First-principles data

DFT-PBEsol run on tetragonal lithium hexafluoromanganate(IV) (P42/mnm), -2.4% biaxial strain in the (001) plane, other dimensions held finished: net moment = 0.33 μB/atom
PET-OMat-S (machine-learned potential) run on GeSn5N8 (Pm), +3% shear strain between [001] and [010] finished: energy relative to the unstrained cell = 0.772 meV/atom, shear stress = 0.899 GPa
DFT-r2SCAN run on orthorhombic Sn2Si (Imma) finished: volume = 29.6 Å³/atom
PET-OMat-S (machine-learned potential) run on tetragonal SrScB4C4 (P4/m) finished: volume = 10.5 Å³/atom